Calculated properties

Formula, Space group, System, Theory, Remark, Result
NbTaAl2O8, "Cm, monoclinic", "neutral oxygen vacancy (site 7 of 8), 36 atoms per supercell, pure elements as reference", PBEsol, -, defect formation energy 6.58 eV
GaIr2YSi, "P4/nmm, tetragonal", -, r2SCAN, -, lattice constant a 4.091 Å; lattice constant c 10.22 Å; density 11.09 g/cm³; mean distance to the nearest neighbour 2.544 Å; shortest distance between two atoms 2.341 Å
antimony sulphoiodide, "C2/m, monoclinic", "neutral antimony-on-iodine antisite defect, supercell size: 36 atoms", r2SCAN+D3(BJ), -, mean outward shift of the defect site's first shell of neighbours -0.005 Å; largest shift of a host atom 0.486 Å
wurtzite-derived beryllium silicon nitride, -, "chromium substituting for silicon, 1 in every 8 substituted", r2SCAN, -, substitution energy 2.98 eV
CuCs5O2Te, "P4/mmm, tetragonal", "neutral oxygen vacancy, supercell size: 36 atoms", DD-r2SCANH, -, calculated gap between filled and empty levels 1.606 eV
SnHf2Se6, "P-31m, trigonal", "two-dimensional structure, 3-layer stack", HSE06+D3, -, electron affinity 5.58 eV
GaAlIn4As4Sb2, "C2/m, monoclinic", -, r2SCAN, -, energy of formation -0.10 eV/atom
CuCsF3, "I4/mcm, tetragonal", "neutral hydrogen interstitial, 30 atoms per supercell, pure elements as reference", PBEsol, -, defect formation energy -0.25 eV
CuGeO3, C2/m, "sheet, 1 layer", r2SCAN+D3(BJ), not the ground state, cleavage energy 0.45 J/m2
ScSe, P63/mmc, "neutral Se vacancy, 36-atom cell", r2SCAN, -, density of states within about 0.4 eV of the Fermi level 0.663 states/eV per atom
OsThSi3, "I4mm, tetragonal", -, r2SCAN+rVV10, -, density of states within about 0.2 eV of the Fermi level 0.320 states/eV per atom
InAuZr(10-10) slab, "P-62m, hexagonal", t_film = 12.4 Å, r2SCAN+SOC, doubtful: it includes the strain energy of another functional's geometry, surface energy 1.58 J/m2